DFT results

1. BaSr2Ga4 (space group Immm, orthorhombic): DFT (r2SCAN) stiffness coefficient c11 74.4 GPa, stiffness coefficient c12 19.1 GPa, stiffness coefficient c13 20.2 GPa, stiffness coefficient c22 61.5 GPa, stiffness coefficient c23 27.9 GPa, stiffness coefficient c33 50.9 GPa
2. Y8NiCu2 (space group C2/m): DFT (r2SCAN) stiffness coefficient c11 77.8 GPa, stiffness coefficient c12 33.5 GPa, stiffness coefficient c13 44.4 GPa, stiffness coefficient c22 88.2 GPa, stiffness coefficient c23 36.2 GPa, stiffness coefficient c33 83.0 GPa
3. Cu2PtO5 (space group C2/c): DFT (r2SCAN) stiffness coefficient c44 82.6 GPa, stiffness coefficient c55 85.2 GPa, stiffness coefficient c66 62.1 GPa, stiffness coefficient c15 34.1 GPa, stiffness coefficient c25 -2.5 GPa, stiffness coefficient c35 -17.4 GPa
4. CuFe(PO4)2 (space group R3, rhombohedral): r²SCAN+U stiffness coefficient c11 230 GPa, stiffness coefficient c12 113 GPa, stiffness coefficient c13 83.5 GPa, stiffness coefficient c33 188 GPa, stiffness coefficient c44 30.5 GPa, stiffness coefficient c14 3.7 GPa
5. SrAg2InGa (space group Imm2, orthorhombic): DFT (r2SCAN) stiffness coefficient c44 20.3 GPa, stiffness coefficient c55 23.5 GPa, stiffness coefficient c66 13.7 GPa
6. Ba3In4Bi4 (space group Immm, orthorhombic): r²SCAN+rVV10 stiffness coefficient c44 5.7 GPa, stiffness coefficient c55 11.5 GPa, stiffness coefficient c66 19.3 GPa
7. MnGa2O4 (space group I-4): r²SCAN+U stiffness coefficient c16 -2.9 GPa
8. BaPdAuGe2 (space group P4/nmm, tetragonal): DFT (r2SCAN) stiffness coefficient c11 131 GPa, stiffness coefficient c12 42.1 GPa, stiffness coefficient c13 65.6 GPa, stiffness coefficient c33 122 GPa, stiffness coefficient c44 40.8 GPa, stiffness coefficient c66 18.1 GPa
9. FeTiO4 (space group I-4m2, tetragonal): r²SCAN+U stiffness coefficient c11 342 GPa, stiffness coefficient c12 92.8 GPa, stiffness coefficient c13 123 GPa, stiffness coefficient c33 188 GPa, stiffness coefficient c44 51.1 GPa, stiffness coefficient c66 57.3 GPa
10. Cu2NiO2 (space group C2/c): r²SCAN+U stiffness coefficient c44 32.9 GPa, stiffness coefficient c55 44.1 GPa, stiffness coefficient c66 11.2 GPa, stiffness coefficient c15 19.8 GPa, stiffness coefficient c25 11.4 GPa, stiffness coefficient c35 9.0 GPa
11. MnPt8 (space group I4/mmm, tetragonal): DFT (r2SCAN) stiffness coefficient c11 376 GPa, stiffness coefficient c12 163 GPa, stiffness coefficient c13 214 GPa, stiffness coefficient c33 326 GPa, stiffness coefficient c44 106 GPa, stiffness coefficient c66 63.2 GPa
12. Zr3Fe3CuGe2 (space group P-62m): DFT (r2SCAN) stiffness coefficient c11 224 GPa, stiffness coefficient c12 77.1 GPa, stiffness coefficient c13 109 GPa, stiffness coefficient c33 192 GPa, stiffness coefficient c44 97.9 GPa
13. LaYSc4 (space group Cmcm, orthorhombic): DFT (r2SCAN) stiffness coefficient c11 99.2 GPa, stiffness coefficient c12 13.5 GPa, stiffness coefficient c13 12.8 GPa, stiffness coefficient c22 99.4 GPa, stiffness coefficient c23 20.7 GPa, stiffness coefficient c33 99.4 GPa
14. Ho2NiGe6 (space group Amm2): DFT (r2SCAN) stiffness coefficient c11 162 GPa, stiffness coefficient c12 49.8 GPa, stiffness coefficient c13 47.6 GPa, stiffness coefficient c22 178 GPa, stiffness coefficient c23 52.8 GPa, stiffness coefficient c33 202 GPa
15. ScMgAgSn (space group Pmmm, orthorhombic): DFT (r2SCAN) stiffness coefficient c11 112 GPa, stiffness coefficient c12 68.6 GPa, stiffness coefficient c13 55.2 GPa, stiffness coefficient c22 121 GPa, stiffness coefficient c23 40.2 GPa, stiffness coefficient c33 95.1 GPa
16. La6CuTe5 (space group C2/m, monoclinic): r²SCAN+rVV10 stiffness coefficient c44 38.7 GPa, stiffness coefficient c55 43.4 GPa, stiffness coefficient c66 28.9 GPa, stiffness coefficient c15 -19.5 GPa, stiffness coefficient c25 19.0 GPa, stiffness coefficient c35 -0.4 GPa